| Formula | System | Method | Remark | Result |
|---|---|---|---|---|
| the reaction CH3C(CH3)NH* → CH3C(CH3)N* + H* on Si-terminated Mo3Si(110) | - | r2SCAN+rVV10//rev-vdW-DF2 | not checked against measurements | energy of reaction with all species adsorbed separately -0.01 eV |
| cleavage of cyclo[CH(SiI2)CHCHCHCH]* to C5H5* and SiI2* over Si-terminated RhSi(011) (MnP-type cell with b < a < c) | - | optB88-vdW//rev-vdW-DF2 | not checked against measurements | energy of reaction with all species adsorbed separately 0.63 eV |
| CH2C(C)CC(CH)CH* fragmentation step giving CH2C(C)CCCH* + CH* on an Ru(10-15) slab | - | rev-vdW-DF2 | not checked against measurements | energy of reaction with all species adsorbed separately -0.88 eV |
| CH3C(O)NCH2(ads) → CH3C(O)NCH(ads) + H(ads) on the Ni(111) surface | - | RPBE//rev-vdW-DF2 | not checked against measurements | energy of reaction with all species adsorbed separately 0.19 eV |
| elementary step Mo(cyclo[CCHCHCHCHCH])(C6H6)(ads) → Mo(C6H6)(ads) + cyclo[CCHCHCHCHCH](ads) on the Mo(110) surface | - | rev-vdW-DF2 | this method puts whole depositions too far uphill | energy of reaction with all species adsorbed separately 0.30 eV |
| the reaction COOH* → CO2* + H* on Al-terminated θ-CuAl2(001) | - | optB88-vdW//rev-vdW-DF2 | not checked against measurements | energy of reaction with all species adsorbed separately -0.82 eV |
| the reaction SiF2I* → SiFI* + F* on Ni/Si-terminated NiSi(111) | - | rev-vdW-DF2 | not checked against measurements; the surface itself rearranges; an adsorbate has partly split | energy of reaction with all species adsorbed separately -0.44 eV |
| Si(100)-2×1:H, with a single H on every dimer atom | reaction MoOF4 → MoOF3* + F* (opening one of the surface's Si-Si bonds), supercell area of 1.18 nm² | HSE06-D3(BJ)//r2SCAN+rVV10 | not checked against measurements | reaction energy to the adsorbed products, relative to the separated reactants -0.61 eV |
| SiBrI3* → SiBrI2* + I* on the Si-terminated C54-TiSi2(111) surface | - | rev-vdW-DF2 | not checked against measurements | energy of reaction with all species adsorbed separately -1.26 eV |
| reaction MoF* + H* → Mo* + HF* on Mo/N-terminated β-Mo2N(001) | - | rev-vdW-DF2 | this method puts whole depositions too far uphill | energy of reaction with all species adsorbed separately 2.15 eV |
| a-Si3N4 surface bearing 4.3 NH2 groups and 4.3 NH groups per nm² | reaction benzotriazole → C6H4N3* + H* (by N-H scission, opening one of the surface's Si-N bonds), supercell area of 1.16 nm² | ωB97M-V//r2SCAN+rVV10 | not checked against measurements; its edge-sharing tetrahedra may be unusually reactive; one patch of a glass that a learned potential made; the slab has a lower form | reaction energy to the adsorbed products, relative to the separated reactants -0.77 eV |
| amorphous SiO2 surface with 4.1 F atoms per nm² | reaction BuSH → SBu* + H* (by S-H scission, opening one of the surface's Si-O bonds; BuSH = butanethiol), supercell area of 1.45 nm² | ωB97M-V//r2SCAN+rVV10 | not checked against measurements; one patch of a glass that a learned potential made; the slab has a lower form | reaction energy to the adsorbed products, relative to the separated reactants -0.20 eV |